When a (110)-oriented surface of orthorhombic Lu₂ZrO₅ (Cmcm, orthorhombic) is calculated with the study of adsorption in HSE06+D4 (starting from r2SCAN's structures), the F* adsorption energy ΔE_ads (hybrid DFT, HSE06+D4) is 1.157 eV. We ran the study of adsorption in HSE06+D4 (starting from r2SCAN's structures) on a (0001)-oriented surface of rhombohedral MgHfO₃ (R-3, rhombohedral) (slab: large) and found that its F* adsorption energy ΔE_ads (hybrid DFT, HSE06+D4) is 2.056 eV. We ran the study of adsorption in HSE06+D4 (starting from r2SCAN's structures) on a (001)-oriented surface of tetragonal Ba₃Hf₂O₇ (I4/mmm, tetragonal) and found that its F* adsorption energy ΔE_ads (hybrid DFT, HSE06+D4) is 0.894 eV. We ran the study of adsorption in HSE06+D4 (starting from r2SCAN's structures) on the (11-20) surface of ZnHfO3 (R-3c) and found that its F* adsorption energy ΔE_ads (hybrid DFT, HSE06+D4) is 0.67 eV. We ran the study of adsorption in HSE06+D4 (starting from r2SCAN's structures) on a (001)-oriented surface of orthorhombic CaY₂O₄ (Pnma, orthorhombic) and found that its F* adsorption energy ΔE_ads (hybrid DFT, HSE06+D4) is 0.56 eV. We ran the study of adsorption in HSE06+D4 (starting from r2SCAN's structures) on the (01-12) surface of Ba3Lu4O9 (R32) and found that its F* adsorption energy ΔE_ads (hybrid DFT, HSE06+D4) is -0.091 eV. We ran the study of adsorption in HSE06+D4 (starting from r2SCAN's structures) on a (131)-oriented surface of monoclinic Ca₅ZnO₆ (C2/m, monoclinic) and found that its F* adsorption energy ΔE_ads (hybrid DFT, HSE06+D4) is 0.797 eV. When a (001)-oriented surface of orthorhombic SrLa₂O₄ (Pnma, orthorhombic) is calculated with the study of adsorption in HSE06+D4 (starting from r2SCAN's structures), the F* adsorption energy ΔE_ads (hybrid DFT, HSE06+D4) is 0.654 eV. We ran the study of adsorption in HSE06+D4 (starting from r2SCAN's structures) on the (001) surface of Ca2HfO4 (Pbca) and found that its F* adsorption energy ΔE_ads (hybrid DFT, HSE06+D4) is 0.561 eV.